Computed values

With r2SCAN+rVV10, we obtain for In2SeS2 (P-3m1) an electron effective mass mn* (density of states) of 0.61 m₀, a CB effective density of states at 300 K of 1.2e+19 per cm³, an energy distance from the lowest conduction band to the next of 2.87 eV, an effective hole mass of 0.84 m₀, a m*_DOS,h of 4.6 m₀ and an effective valence band density of states (300 K) of 2.5e+20 per cm³. Calculations on Rb2SrMnF6 (Fm-3m) with r2SCAN+U yield an electron effective mass mn* (density of states) of 0.31 m₀, a CB effective density of states at 300 K of 4.4e+18 per cm³, an energy separation to the next conduction band of the same spin of 2.67 eV, an absolute energy difference between the majority- and minority-spin conduction band edges of 0.22 eV, an effective hole mass of 4.3 m₀ and a m*_DOS,h of 14 m₀.